Computed values

Task: estimate the HSE06 + one-dimensional multiphonon theory result for substitutional nickel on the indium site in cubic In<sub>2</sub>O<sub>3</sub> (on the In site with 6 O neighbours at a mean 2.18 Å, net spin 0 μB at charge +1 and 1 μB at charge 0) (remark: a lower electronic state was found; from an extrapolated curve; other routes probably dominate; depends on where the coupling is taken; such values missed their lab check badly, and real capture can be far faster).
Answer: electron-capture cross section of the +1 charge state at 300 K, direct multiphonon process 2.4e-15 cm², electron-capture cross section of the +1 charge state at 150 K, direct multiphonon process 3.3e-15 cm², electron-capture cross section of the +1 charge state at 450 K, direct multiphonon process 2.1e-15 cm², nonradiative electron capture coefficient at 300 K, direct multiphonon emission, for a center initially in charge state +1 5.9e-08 cm³/s and thermal activation energy of σ<sub>n</sub> near 300 K, electron capture at q = +1 -0.01 eV

Q: What does PBE0-D3(BJ)//ωB97X-D3(BJ) give for the electron-attachment-induced fragmentation of vapor-phase In(O)H into InO⁻ and neutral H (remark: not checked against measurements)?
A: The reaction threshold energy from thermochemistry at 0 K is 0.26 eV.

Q: What does vdW-DF2 give for AlEt3 adsorbed on bare Mo(110) (coverage 0.89 per nm², intact) (remark: the same calculation in r2SCAN+rVV10 missed its lab check; counts from the monomer, though the vapour can be largely dimers; at best metastable, as a reacted form is lower in r2SCAN+rVV10)?
A: The E<sub>ads</sub> (negative for stable adsorption) is -1.12 eV.

Q: What does DD-r2SCAN give for substitutional rhenium on the silicon site in zinc-blende Si<sub>0.5</sub>Ge<sub>0.5</sub> (space group F-43m, #216) (an ordered alloy, net spin 1 μB at charge 0 and 0 μB at charge -1)?
A: The (0/-) charge transition level above the VBM is 0.43 eV and the (0/-) charge transition level below the CBM is 0.67 eV.

Q: What does r2SCAN with semicore states give for an In atom (bonded to 6 O at 2.08 to 2.31 Å) in amorphous InGaZnO<sub>4</sub> quenched at 270 K/ps (defect-free, quenched sample 8) (remark: such values missed their lab check, which had only other elements; a learned potential made the glass)?
A: The ¹¹⁵In quadrupole coupling C_Q (eQV_zz/h) is -152 MHz.

Task: estimate the r²SCAN result for Sb substituting for Si at the coincidence interface of Si-terminated CoSi2(111) with Si-terminated 3C-SiC(111) (one solute atom per 1.10 nm², matched at 9:13 surface cells, rotated by 13.9°, SiC strained by 1.5% and 1.5%) (remark: not checked against measurements; an idealized interface, with no sites tried inside the SiC).
Answer: min E<sub>seg</sub> vs. substitutional solute in bulk CoSi<sub>2</sub> (E<sub>seg</sub> < 0: segregation favored) -0.43 eV

Q: What does r2SCAN+rVV10 give for adsorbed CO<sub>2</sub> on 4H-SiC(0001):OH with every surface Si site bearing one OH (coverage 1.02 per nm², intact) (remark: an idealized termination)?
A: The Bader net charge on the adsorbed molecule or its fragments is -0.01 e and the vacuum level shift upon adsorption is -0.02 eV.

Q: What does r2SCAN+rVV10 give for the reaction Hf-O-H* + SiCl4 → Hf-O-SiCl3* + HCl (next cycle's ligand exchange; following O-H* + HfCl4 → O-HfCl3* + HCl and then O-HfCl3* + H2O → O-HfCl2(OH)* + HCl and then O-HfCl2(OH)* + H2O → O-HfCl(OH)2* + HCl and then O-HfCl(OH)2* + H2O → O-Hf(OH)3* + HCl; the grafted Hf is bonded to one O and one OH of the surface) on hydroxylated α-cristobalite SiO<sub>2</sub>(101) with 4.9 single silanols per nm² (1.63 nm² cell) (remark: not checked against measurements)?
A: The precursor-state adsorption energy before reaction (negative = bound) is -0.68 eV, the reaction energy ΔE, separated reactants → separated products is -0.45 eV, the reaction energy at the most stable site found, from separated reactants to separated products is -0.71 eV, the reaction energy from separated reactants to adsorbed products, before desorption is -1.02 eV and the E<sub>des</sub> of the gaseous product is 0.56 eV.

Task: estimate the harmonic transition-state theory on r2SCAN+rVV10//rev-vdW-DF2 result for the reaction Si2H6* → SiH3SiH2* + H* on Ir(111) precovered with 7.8 Si per nm² (1.03 nm² cell) (remark: the same calculation in rev-vdW-DF2 missed its lab check on clean surfaces' barriers).
Answer: decadic logarithm of the forward rate coefficient in s⁻¹ at 200 °C 10.1, decadic logarithm of the forward rate coefficient in s⁻¹ at 300 °C 10.4, decadic logarithm of the forward rate coefficient in s⁻¹ at 400 °C 10.6, log10 of the reverse reaction rate per site in s⁻¹ at unit coverages and 300 °C -0.8 and log10 of the reactive sticking coefficient at 300 °C -1.5

Q: What does r²SCAN give for a single nitrogen vacancy near the interface of fully strained Al<sub>0.25</sub>Ga<sub>0.75</sub>N on (0001)-oriented GaN (4.1 Å into the Al0.25Ga0.75N from interface 2, the N face, (000-1), of GaN against Al0.25Ga0.75N, at a site bonded to 1 Al + 3 Ga, Fermi level at the VBM of GaN, against N2 molecules) (remark: one site in one model; not checked against measurements)?
A: The formation energy of the +3 charge state is 2.59 eV, the formation energy of the +2 charge state is 2.46 eV, the formation energy of the +1 charge state is 2.31 eV, the formation energy of the 0 charge state is 4.74 eV and the formation energy of the -1 charge state is 7.45 eV.

Q: What does HISS give for a substitutional chlorine impurity (Cl_O) in an amorphous oxide of In and Zn in the atomic ratio 2:1 (mean over sites, Fermi level at the conduction band minimum, against ½Cl2 and ½O2) (remark: a learned potential made the glass; not checked against measurements; the sites that gave a value needn't be typical; some sites trap no further electrons; some of its traps are shallow in r2SCAN, and may ionise in a larger cell)?
A: The energy required to form the defect in charge state -1 is 2.81 eV.

Q: What does HSE06 (partly with r2SCAN force constants) + T-matrix and Boltzmann transport give for hydrogen in an interstitial position in C (space group Fd-3m, #227) (neutral, 1 unpaired electron) (remark: the same calculation in r2SCAN missed its lab check; leaves out scattering by the defect's spin or reorientation; from a small supercell, whose images affect the defect strongly)?
A: The lattice thermal conductivity (LTC) with 1 × 10^17 defects/cm^3 at T = 300 K is 2610 W/m·K, the phononic thermal conductivity at 300 K with 1 × 10¹⁸ defects per cubic centimeter is 2560 W/m·K, the lattice thermal conductivity at 300 K for a defect concentration of 1 × 10¹⁹ cm⁻³ is 2230 W/m·K, the lattice heat conductivity for 1 × 10²⁰ defects per cubic centimetre at 300 K is 1350 W/m·K and the phononic thermal conductivity at 300 K with 1 × 10²¹ defects per cubic centimetre is 618 W/m·K.

Q: What does rev-vdW-DF2 give for CH<sub>2</sub>CHCHCH<sub>2</sub> adsorbed on Ru(10-15) (1.35 nm² cell) (remark: at best metastable in rev-vdW-DF2; a forced packing, past saturation)?
A: The average chemisorption or physisorption energy per adsorbate at 5.2 per nm², negative if bound is -1.22 eV.

Task: estimate the r2SCAN+rVV10 result for an isolated slab with 4 metal-atom layers built from bulk ferroelectric Pca21 ZrO<sub>2</sub> in the (001) orientation (polar axis c, with 2 H2O taken up on each face per 27 Å² cell, faces named by its polarization as cut) (remark: not checked against measurements; the film left that phase as it relaxed, and what it became depends on the search).
Answer: mean Bader charge of the cations in cation layer 1 from the face the polarization points toward 2.70 e, mean Bader charge of the cations in cation layer 2 from the face the polarization points toward 2.68 e, mean Bader charge of the cations in cation layer 3 from the face the polarization points toward 2.68 e and mean Bader charge of the cations in cation layer 4 from the face the polarization points toward 2.70 e

Q: What does HISS give for H_i near the Si<sub>3</sub>N<sub>4</sub>/Al<sub>0.25</sub>Ga<sub>0.75</sub>N interfaces (polar faces of Al<sub>0.25</sub>Ga<sub>0.75</sub>N) (1.7 Å into the amorphous Si3N4 from interface 1, the metal face, (0001), of Al0.25Ga0.75N against Si3N4, bonded to 1 N at charge +1, bonded to 1 Ga at charge -1) (remark: one site in one model; shallow levels aren't counted; the defect moves or rebonds away from this site)?
A: The stable charge state q at E<sub>F</sub> = E<sub>V</sub> (Al<sub>0.25</sub>Ga<sub>0.75</sub>N) is 1 e and the stable charge state at the CBM of Al<sub>0.25</sub>Ga<sub>0.75</sub>N is -1 e.

Task: estimate the HISS result for an interstitially incorporated O<sub>2</sub> molecule in amorphous gallium-zinc oxide (Ga:Zn molar ratio of 1:2) (at a site beside a void where it rests at charge 0 as a triplet O2 molecule, with O bonded to no metal, and O bonded to no metal) (remark: a learned potential made the glass; not checked against measurements, and a related check on crystals missed; one site in one model; includes a lasting rearrangement of the glass).
Answer: (0/2-) charge transition level below the CBM 1.17 eV and (-/2-) charge transition level below the CBM 1.28 eV

Q: What does PBE0-D3(BJ) give for gaseous MoO?
A: The dipole moment of the molecule, μ is 3.24 D, the highest occupied molecular orbital eigenvalue, ε<sub>HOMO</sub> is -5.27 eV, the calculated HOMO-LUMO separation is 2.55 eV, the E<sub>ZPE</sub> is 5.8 kJ mol⁻¹, the S° at T = 298 K is 242 J/(mol K) and the harmonic ν̃ of the most intense IR band is 971 cm⁻¹.

Q: What does PBE0-D3(BJ)/SMD//B3LYP-D4 with 12 explicit outer waters give for the aqueous half-reaction [Ce(HO2)3(H2O)4]⁺ + e⁻ ⇌ [Ce(HO2)3(H2O)3] + H2O (ligand, in any protonation state: peroxide) (remark: the method's mean absolute error on like measurements is 0.19 V)?
A: The standard reduction potential on the SHE scale is 0.97 V.

Task: estimate the scalar-relativistic PBE0 result for the scandium–zinc neutral-atom pair in isolation (lowest electronic state found, head-on collision, by centre-of-mass energy) (remark: not checked against measurements).
Answer: distance of closest approach at 1 eV 2.164 angstrom, distance of closest approach at 3 eV 1.891 angstrom, distance of closest approach at 10 eV 1.556 angstrom, distance of closest approach at 30 eV 1.257 angstrom, distance of closest approach at 100 eV 0.966 angstrom and distance of closest approach at 300 eV 0.724 angstrom

Task: estimate the BEEF-vdW on rescaled rev-vdW-DF2 geometries result for C in place of one Ti atom 0.2 Å below the Si/Ti-terminated Ti5Si3(0001) surface (C relaxes off the site) (remark: the same calculation in rev-vdW-DF2 missed its lab check on pure metals).
Answer: substitution energy of C for Ti (C referenced to gas-phase CH<sub>4</sub> minus 2 H<sub>2</sub>, Ti to solid Ti) 1.70 eV and segregation energy E<sub>seg</sub> with respect to the same type of site at a depth of 5.1 Å (negative if this site is favoured) -1.87 eV

Task: estimate the rev-vdW-DF2 result for Ir in place of one Cu atom 4.1 Å below the Cu(111) surface (remark: this method missed its lab check on pure metals).
Answer: substitution energy of Ir for Cu relative to bulk Ir and bulk Cu 0.23 eV

Task: estimate the PBEsol on rescaled r2SCAN geometries result for cleavage along a (111) plane doped with As at Si sites in Si (space group Fd-3m, #227) (1.95 As per nm² or 1 per 4 primitive cells of the plane, neutral cell, cut between atomic planes 2.36 Å apart) (remark: not checked against measurements).
Answer: W<sub>sep</sub>(with As) − W<sub>sep</sub>(pure) per As atom for rigid cleavage -1.45 eV, critical stress σ<sub>c</sub> for rigid cleavage, estimated at the r²SCAN peak-stress opening 18.9 GPa and relative change in maximum cleavage stress with respect to the pristine crystal, estimated at the separation where the r²SCAN traction peaks -11.5 %

Q: What does HSE give for an aluminum vacancy next to substitutional oxygen on the nitrogen site in AlN (charge 0, spin 1, about Cs symmetry, nucleus: Al with 4 N at 1.87 to 1.89 Å, 1.87 Å from the atom with the most spin, mean of 2 alike, the lower in isotropic coupling's size of 2 such) (remark: the isotropic part lacks core polarization)?
A: The smallest-magnitude principal component of A(²⁷Al) is -12.5 MHz, the ²⁷Al principal hyperfine constant A<sub>ii</sub> (middle in magnitude) is -13.8 MHz and the largest-magnitude principal value of the ²⁷Al hyperfine tensor is -14.0 MHz.

Task: estimate the r²SCAN result for an In atom (bonded to 5 O; to 6 O without the defect; 3.93 Å from the defect) at interstitial H (charge -1; as a hydroxyl; nearest metals In at 2.5 Å, In at 2.6 Å, In at 2.6 Å, In at 2.7 Å and In at 3.0 Å) in In-Zn-O in the amorphous phase (In:Zn at. ratio 5:1) (remark: not checked against measurements; a learned potential made the glass; it may ionize in a larger cell; metals trap two of the electrons, and in HSE06 such forms are almost never as stable as charge +1; includes a lasting rearrangement of the glass; without the cell's charged background, about 0.2 eV higher per unit of positive charge; with the core hole its sign may differ).
Answer: initial-state In 1s core-level shift (CLS) from the mean In binding energy in the defect-free film 0.07 eV and initial-state In 1s core-level shift (CLS) from the same atom's binding energy in the pristine structure 0.53 eV

Q: What does RPBE on r2SCAN+rVV10 geometries give for Ta single atom on free-standing 1H-phase MoS<sub>2</sub> monolayer with one Nb dopant occupying one Mo site (remark: not checked against measurements; assumes that the spin changes freely; a lower state that displaces an atom of the sheet isn't counted)?
A: The through-plane migration barrier across the sheet from the deepest site is 2.46 eV.

Q: What does harmonic transition-state theory on rev-vdW-DF2 give for CH<sub>3</sub>O_ad → CH<sub>3</sub>_ad + O_ad on PtSi (011) (Si-terminated, axes b < a < c) (remark: this method missed its lab check on barriers; the surface itself rearranges)?
A: The log10 of the reverse reaction rate per site in s⁻¹ at unit coverages and 300 °C is -10.5.

Task: estimate the PBE0-D3(BJ) result for gaseous Mg(OiPr)2.
Answer: distance from the central Mg to the ligand O atom 1.760 angstrom, IAO partial charge of the central Mg atom 1.75 e and QTAIM charge on the central Mg 1.77 e

Task: estimate the PBEsol ΔSCF on r2SCAN+rVV10 geometries result for an N atom (in C2H6N; bonded to 2 C, and to Al of the surface) of the adsorbed product of the step SiMe3(NMe2) → SiMe3* + NMe2* on pristine Al(111) (coverage 0.91 per nm²) (remark: not checked against measurements; the product may have lower forms).
Answer: N 1s core-level shift vs. N bound to 2 C and Si in gas-phase DMATMS after adding the work function of the adsorbate-free surface -2.15 eV

Task: estimate the scalar-relativistic r2SCAN result for the gallium–lutetium neutral-atom pair in isolation (lowest electronic state found).
Answer: HOMO energy at 0.35 Å -5.32 eV, HOMO energy at 0.4 Å -6.83 eV, HOMO energy at 0.45 Å -6.90 eV, HOMO energy at 0.5 Å -5.74 eV, HOMO energy at 0.6 Å -4.14 eV and HOMO energy at 0.7 Å -4.49 eV

Q: What does LAK on r2SCAN geometries give for an O atom (bonded to 2 In and 2 Zn; 2.62 Å from the defect) at interstitial H (charge -1; as a hydroxyl; nearest metals Zn at 2.5 Å, Zn at 2.5 Å, Zn at 2.6 Å, Zn at 2.6 Å and In at 2.7 Å) in In-Zn-O in the amorphous phase (In:Zn at. ratio 1:2) (remark: such values missed their lab check; a learned potential made the glass; it may ionize in a larger cell; metals trap two of the electrons, and in HSE06 such forms are almost never as stable as charge +1; the sign means little, as η is near 1)?
A: The ¹⁷O NMR quadrupolar coupling parameter C_Q is 1.44 MHz.

Q: What does optB86b-vdW give for few-layer MoSe<sub>2</sub> (N = 4, stacking order AbA BcB AbA BcB) (sites lettered from the bottom, anions in capitals) (remark: not checked against measurements)?
A: The interplanar spacing across the van der Waals gap between layers 1 and 2 from the bottom is 3.166 angstrom, the interplanar spacing across the van der Waals gap between layers 2 and 3 from the bottom is 3.169 angstrom and the interplanar spacing across the van der Waals gap between layers 3 and 4 from the bottom is 3.169 angstrom.

Q: What does binary-encounter-Bethe (BEB) theory on Hartree-Fock orbitals with an ωB97M-V threshold give for gaseous ZrFCl2 (name: dichlorofluorozirconium) (remark: not checked against measurements; Hartree-Fock's electronic state may differ from DFT's)?
A: The total ionisation cross section σ<sub>ion</sub> for 70 eV electrons is 10.8 Å², the total ionisation cross section σ<sub>ion</sub> for 100 eV electrons is 10.6 Å², the total ionisation cross section σ<sub>ion</sub> for 200 eV electrons is 8.53 Å², the total ionisation cross section σ<sub>ion</sub> for 500 eV electrons is 5.08 Å² and the total ionisation cross section σ<sub>ion</sub> for 1000 eV electrons is 3.10 Å².